First-principles data

According to DFT-PBE, NaBiZr2O6 (space group C2/m) has a mean distance from Zr to its nearest neighbour of 1.883 Å.